Computed values

HSE12s gives ZrVSn (P4/nmm) a density of states within about 0.4 eV of the Fermi level of 0.454 states/eV per atom.
GFN1-xTB (tight binding) predicts that rhombohedral Ge9C (R3m, #160) has a volume of 22.0 Å³/atom.
PET-OMAD-S (machine-learned potential) gives MoSe3 (P21/c) (remark: without LO-TO splitting) a top optical phonon of 278 cm-1.
HSE06 gives tetragonal Rh2CoTi3 (P4/mmm, #123) a density of states within about 0.4 eV of the Fermi level of 0.438 states/eV per atom and a largest spin moment on one atom of 1.790 μB.
HISS gives orthorhombic PbTi3 (Cmcm, #63) a theoretical band gap of 0.00 eV.
LDA predicts that CsSrSb (P4/nmm) has an energy of formation of -0.86 eV/atom.
CAM-B3LYP gives Cd3Hg3Se2Te4 (Cm) (+2.4% uniaxial strain along [010], other dimensions held) a theoretical band gap of 2.87 eV.
PBEsol predicts that tetragonal AgLiB2Se4 (I-4, #82) has a static permittivity of 9.6.